PBEsol predicts that CaLiSn in I4/mmm (fixed CaLiBi cell) (remark: doubtful) has a density of states within about 0.2 eV of the Fermi energy of 0.734 states/eV per atom.